First-principles data

Q: What does ωB97X-D3(BJ) give for gaseous Ru(PH3) (name: (phosphine)ruthenium) (remark: a species has a lower, rearranged form)?
A: The stockholder (Hirshfeld) charge on Ru is -0.01 e, the phosphine ligand charge (Hirshfeld) is 0.01 e, the unpaired spin population on ruthenium from Hirshfeld analysis is 2.02 and the Hirshfeld spin on the phosphine ligand is -0.01.

Q: What does rev-vdW-DF2 give for H<sub>2</sub>O(ads) on Si-terminated MoSi<sub>2</sub>(112), tetragonal phase?
A: The nearest surface Si distance from adsorbate O is 2.12 angstrom and the oxygen–hydrogen bond length in the adsorbate is 0.98 angstrom.

Task: estimate the optB88-vdW//rev-vdW-DF2 result for CH<sub>3</sub>C(O)O* dissociation to CH<sub>2</sub>C(O)O* + H* at the (211) surface of iridium (remark: the same calculation in rev-vdW-DF2 missed its lab check).
Answer: activation barrier relative to the adsorbed reactant 1.50 eV

Task: estimate the LAK result for Lu<sub>2</sub>Au (Pnma) (r²SCAN geometry, b < a < c setting).
Answer: ρ₀λ product along a (constant mean free path approximation) 47.8 ×10⁻¹⁶ Ω m², b-axis ρ₀λ figure of merit in the constant-mean-free-path approximation 25.4 ×10⁻¹⁶ Ω m², ρ₀λ product along c (constant mean free path approximation) 38.5 ×10⁻¹⁶ Ω m² and constant-mean-free-path ρλ (harmonic mean over the three principal axes) 34.8 ×10⁻¹⁶ Ω m²

Task: estimate the ωB97M-V//ωB97X-D3(BJ) result for gaseous FeCpH(CO)⁺ (rearranged, cation of: carbonyl(cyclopentadienyl)hydridoiron).
Answer: spin multiplicity of the ground state 4

Task: estimate the PBE0-D3(BJ)//ωB97X-D3(BJ) result for the gas-phase abstraction MoH2Cp2 + NH2 → MoHCp2 + NH3 (remark: the same calculation in ωB97M-V missed its lab check on activation energies).
Answer: ΔH‡(298 K) relative to separated reactants on the doublet surface -13.5 kJ/mol

Q: What does ωB97M-V//PBE0-D3(BJ) give for the gas-phase reaction GaH2(NH2) → GaH2 + NH2 (remark: not checked against measurements)?
A: The DH_298 (bond dissociation enthalpy) is 391.5 kJ/mol, the Gibbs free energy change of the reaction at 298 K and 1 bar is 345 kJ/mol, the Gibbs free energy change of the reaction at 500 K and 1 bar is 314 kJ/mol and the Gibbs free energy change of the reaction at 700 K and 1 bar is 283 kJ/mol.

Task: estimate the LAK on r2SCAN geometries result for a Zn atom (bonded to 4 O; 3.65 Å from the defect) at interstitial H (charge -1; as a hydroxyl; nearest metals Zn at 2.5 Å, Ga at 2.7 Å, Ga at 2.8 Å, Zn at 2.8 Å and In at 2.9 Å) in amorphous InGaZnO4 (cooled at 3 K/ps) (remark: such values missed their lab check; a learned potential made the glass; metals trap two of the electrons, and in HSE06 such forms are almost never as stable as charge +1).
Answer: ⁶⁷Zn quadrupole coupling C_Q (eQV_zz/h) -11.3 MHz

Q: What does rev-vdW-DF2 give for gaseous TaBr5 in the saturated vapor over solid Ta2Br10 (molecular solid, C2/m, 3 f.u. per primitive cell) (remark: this method missed its lab check on differences between like compounds; melting and decomposition are ignored; this functional's sublimation energies depend on the pseudopotentials)?
A: The gas-phase mole fraction at the 1 Torr saturation temperature is 1.

Task: estimate the DLPNO-CCSD(T)/CBS//B3LYP-D4 plus ωB97M-V/SMD solvation result for Si–O scission (cluster: Si(CH<sub>3</sub>)(OH)<sub>2</sub>-OSiH<sub>3</sub>, model for: low-k SiCOH, etchant: aq. HF with H<sub>3</sub>O⁺) (3 more waters included explicitly, 1 mol dm⁻³ etchant with its components already associated, proceeds associatively) (remark: this method missed its lab check; the change with temperature is unreliable).
Answer: log₁₀(k<sub>TST</sub>/s⁻¹) per bond (80 °C, [preassociated etchant] = 1 M) 0.6

Task: estimate the ωB97X-D3(BJ) result for gaseous AlH3(thf) (name: trihydrido(tetrahydrofuran)aluminium).
Answer: distance from the aluminum centre to a ligand hydrogen atom 1.600 angstrom, Al-O internuclear distance 1.964 angstrom, smallest H–Al–H valence angle 117 degrees, maximum H–Al–H valence angle 119 degrees, min ∠H-Al-O 99 degrees and widest angle at aluminum between Al–H and Al–O bonds 100 degrees

Task: estimate the r2SCAN ΔSCF on r2SCAN+rVV10 geometries result for a Mg atom (in C5H5Mg; bonded to 5 C, and to 2 O of the surface) of the adsorbed product of the step O-H* + MgCp2 → O-Mg(C5H5)* + CpH on α-cristobalite SiO2(101) with 4.9 single silanols per nm² (coverage 0.61 per nm²) (remark: not checked against measurements; the product may have lower forms).
Answer: core-level Mg 2p3/2 binding-energy shift (relative to Mg bonded to 10 C in gaseous MgCp2) -0.18 eV, initial-state part of the Mg 2p3/2 shift (relative to Mg bonded to 10 C in gaseous MgCp2) 0.12 eV and final-state (screening) part of the Mg 2p3/2 shift (relative to Mg bonded to 10 C in gaseous MgCp2) -0.30 eV